WMn₃O₆ in R3̄, no. 148, uniaxially strained by -1.5% along [112̄0] by r2SCAN (remark: not the ground state; doubtful) => conduction-band effective mass 1.82 m_0
Al₈Au in I4/mmm, no. 139, -1.5% biaxial strain parallel to (100) by EAM (force field) => strain energy 2.679 meV/atom, mean biaxial stress (tension positive) -1.725 GPa
Bi₃Hg₄K in P4/mmm, no. 123 by PET-OMat-S (machine-learned potential) => mean atomic volume 34.1 A^3/atom
ordered Ge₀.₅Sn₀.₅O₂ in C2, no. 5 by PBEsol => mean atomic volume 19.0 A^3/atom
ordered WS₁.₅Se₀.₅ in R3m, no. 160, 20% unlike-species pairs, R3m ordering by r2SCAN+D3(BJ)-ATM => mean atomic volume 18.8 A^3/atom
CdAg₄Sc₅ in P4/mmm, no. 123 by MS2 => DOS within ~0.2 eV of EF 0.761 states/eV per atom
La₈P₄Se₂S in C2/m, no. 12, uniaxially strained by -2.4% along [010] by HSE06 => mean atomic volume 28.4 A^3/atom
PbInPt₁₀ in Pmmm, no. 47 by BEEF-vdW => DOS within ~0.4 eV of EF 0.918 states/eV per atom
Ga₂CaGeO₆ in R3̄, no. 148 by PBEsol => isotropic shear modulus μ (Hill approximation) 64.92 GPa, Young's modulus (Voigt–Reuss–Hill average) 165.3 GPa, single-crystal elastic constant C11 306.6 GPa, single-crystal elastic constant C12 107.2 GPa, single-crystal elastic constant C13 46.11 GPa
1T-hafnium(IV) sulfide in P3̄m1, no. 164 by TASK => hole effective mass (harmonic mean over directions) 0.925 m_0
Mo₄VNb in P2₁/m, no. 11, +1.2% biaxial strain parallel to (001) by HSE06 => mean atomic volume 15.5 A^3/atom
Pb3S2Te in C2/m, C2/m order by PET-OMat-S (machine-learned potential) => isotropic shear modulus μ (Hill approximation) 22.77 GPa, Young's modulus (Voigt–Reuss–Hill average) 58.67 GPa, ω_max(Γ) of the simulation cell 178.4 1/cm, relative energy E_rel (reference: C2/c ordering) -7.259 meV/atom, Poisson's ratio (Voigt–Reuss–Hill average) 0.288, aggregate compressional wave velocity VP 3.182 km s⁻¹
Rh₁₃Cr₃ in Amm2, no. 38 by r2SCAN (remark: doubtful) => DOS within ~0.4 eV of EF 1.098 states/eV per atom, spin polarization around the Fermi energy 14.70 %, largest single-site spin moment (m_max) 2.808 μB
SnCd₃Pb₂S₆ in P3m1, no. 156 by PBEsol => single-crystal elastic constant C33 104.4 GPa, single-crystal elastic constant C44 39.27 GPa, median of the optical transition energies 2.887 eV, Poisson's ratio (Voigt–Reuss–Hill average) 0.309, aggregate compressional wave velocity VP 4.131 km s⁻¹, transverse sound velocity vt of the polycrystalline aggregate 2.171 km s⁻¹
TlSrO₃ in Pm3̄m, no. 221, in the unit cell of BaTlO₃ by r2SCAN => Poisson's ratio (Voigt–Reuss–Hill average) 0.290, aggregate compressional wave velocity VP 4.628 km s⁻¹, transverse sound velocity vt of the polycrystalline aggregate 2.515 km s⁻¹, Debye temperature from elastic wave velocities 332.7 K
Al₅Cu₄Ir in P4/mmm, no. 123 by r2SCAN+rVV10 => formation enthalpy -0.35 eV per atom
SnO in Pca21 by SCAN+rVV10 => conduction-band effective mass 0.48 m_0
Li₅Cd in P6̄2m, no. 189 by PET-MAD-S 1.6 (machine-learned potential) => lowest zone-centre optic mode frequency (negative when imaginary) 118.2 1/cm
Cu₃SbTe₄ in I4̄2m, no. 121, +1% biaxial strain parallel to (001) by PBEsol => theoretical energy band gap 0.00 eV
copper(I) chromite in P6₃/mmc, no. 194, -1.5% biaxial strain parallel to (0001) by PBEsol => magnetization M 0.75 μB per atom
Y4Co4InGa in C2, no spin by LDA => mean atomic volume 17.7 A^3/atom
Sn₂BaRb₂Se₄ in C2/m, no. 12 by PBEsol => conduction-band effective mass 0.29 m_0
Ir₅Ca in P6/mmm, no. 191 by PBEsol => DOS within ~0.2 eV of EF 1.422 states/eV per atom
Pb₃Ru₄Mn in I4/mmm, no. 139, -0.8% biaxial strain parallel to (001) by PBEsol => mean atomic volume 16.4 A^3/atom